First-principles data

Compound  Space group  Theory  Result
Zr3ON  R-3  r2SCAN  unscreened plasma energy of free electrons 2.97 eV; least unscreened plasma energy over polarisations 2.61 eV; lowest plasmon 14.30 eV; sunlight absorbed by an opaque piece 49 %; daylight through a 10 nm film 32 %; width of hyperbolic range 0.00 eV
Pd5Pt6Al  No. 71  r2SCAN  unscreened plasma energy of free electrons 4.69 eV; least unscreened plasma energy over polarisations 4.37 eV; plasmonic quality −ε1/ε2 at 633 nm 0.86; sunlight absorbed by an opaque piece 25 %; daylight through a 10 nm film 20 %; width of hyperbolic range 0.00 eV